Q: What does r²SCAN+D3(BJ) give for C2H16B9N (P21) (remark: doubtful: the cell isn't fully relaxed)?
A: The hole effective mass m_h* harmonically averaged over directions is 3.317 m0.

Task: estimate the r²SCAN result for Mg3S2Se (R3m).
Answer: hole effective mass m_h* harmonically averaged over directions 0.731 m0

Task: estimate the GLLB-SC result for beta-SiC (+2% biaxial strain in the (111) plane, other dimensions held).
Answer: hole effective mass m_h* harmonically averaged over directions 0.473 m0
Experiment gives unstrained SiC (3C, F-43m) a hole mass of 0.45 m_e.

Task: estimate the HSE12s result for CrScNa2O4 (P2/m).
Answer: hole effective mass m_h* harmonically averaged over directions 2.268 m0 and max. atomic spin moment m_s 2.914 μB

Q: What does TASK give for GaScBr6 (Fm-3m) (remark: doubtful)?
A: The hole effective mass m_h* harmonically averaged over directions is 1.127 m0.

Q: What does rSCAN give for InPF6 (R-3)?
A: The hole effective mass m_h* harmonically averaged over directions is 3.373 m0.

Task: estimate the DFT-LDA result for Rh2O3(II)-type In2O3 (+2.4% shear strain between [001] and [010]) (remark: doubtful).
Answer: hole effective mass m_h* harmonically averaged over directions 2.016 m0

Q: What does PBEsol+D3 give for MgLi2PbS4 (I-42m)?
A: The hole effective mass m_h* harmonically averaged over directions is 0.611 m0.

Task: estimate the HSE06+D3(BJ) result for C18H16N4O2 (P-1) (at 4 GPa) (remark: doubtful).
Answer: hole effective mass m_h* harmonically averaged over directions 2.932 m0

Q: What does r²SCAN+D3(BJ) give for BiAs7Se12 (Pm)?
A: The hole effective mass m_h* harmonically averaged over directions is 0.779 m0.

Q: What does GGA-PBEsol give for CdBH5 (C2/c) (-0.5% biaxial strain in the (001) plane)?
A: The hole effective mass m_h* harmonically averaged over directions is 0.786 m0, the strain energy is 0.197 meV per atom and the average in-plane stress (σ_xx + σ_yy)/2 (tensile > 0) is -0.201 GPa.

Task: estimate the rVV10 result for C12H36Cl12O6S6Tc3 (P-1) (at 3 GPa) (remark: doubtful).
Answer: hole effective mass m_h* harmonically averaged over directions 4.879 m0